Computed values

We ran DFT (r2SCAN) on BaCuInSn2 (Imm2) and found that its DOS at the Fermi level (SOC included) is 0.29 per eV per atom. We ran r2SCAN+rVV10 on triclinic Au3Sb2Te2 (No. 2) and found that its DOS at the Fermi level (SOC included) is 0.29 per eV per atom. When cubic BaPt4Sn12 (No. 204) is calculated with DFT (r2SCAN), the DOS at the Fermi level (SOC included) is 0.47 per eV per atom. We ran DFT (r2SCAN) on cubic Lu3TlC (No. 221) and found that its DOS at the Fermi level (SOC included) is 0.05 per eV per atom. When Zr5CBi3 (P63/mcm) is calculated with DFT (r2SCAN), the DOS at the Fermi level (SOC included) is 0.62 per eV per atom. We ran DFT (r2SCAN) on triclinic CuAuSn3 (No. 2) and found that its DOS at the Fermi level (SOC included) is 0.42 per eV per atom. When hexagonal Sc3Pt3Zn2 (No. 193) is calculated with DFT (r2SCAN), the DOS at the Fermi level (SOC included) is 0.61 per eV per atom and the spin-orbit-corrected cohesive energy E_coh is 4.79 eV/atom. When SrCa2Pd7Pt2 (R-3m) is calculated with DFT (r2SCAN), the DOS at the Fermi level (SOC included) is 0.83 per eV per atom. When Ag4SiTe5 (I4) is calculated with r2SCAN+rVV10, the DOS at the Fermi level (SOC included) is 0.35 per eV per atom. When La2CoIrN (P4/mmm) is calculated with DFT (r2SCAN), the DOS at the Fermi level (SOC included) is 0.37 per eV per atom and the spin-orbit-corrected cohesive energy E_coh is 5.44 eV/atom. We ran DFT (r2SCAN) on CuNb2Te4 (C2/m) and found that its DOS at the Fermi level (SOC included) is 0.50 per eV per atom. We ran DFT (r2SCAN) on monoclinic Sc6Sb5Se (No. 12) and found that its DOS at the Fermi level (SOC included) is 0.23 per eV per atom. When tetragonal Y2Pd4Pt2B (No. 139) is calculated with DFT (r2SCAN), the DOS at the Fermi level (SOC included) is 0.49 per eV per atom. We ran r2SCAN+rVV10 on rhombohedral Cs4Np3VS8 (No. 166) and found that its DOS at the Fermi level (SOC included) is 0.19 per eV per atom. When FePt4Cu3 (P4/mmm) is calculated with DFT (r2SCAN), the DOS at the Fermi level (SOC included) is 0.35 per eV per atom and the spin-orbit-corrected cohesive energy E_coh is 4.85 eV/atom. We ran DFT (r2SCAN) on Ra2AmIrO6 (Fm-3m) and found that its DOS at the Fermi level (SOC included) is 0.24 per eV per atom.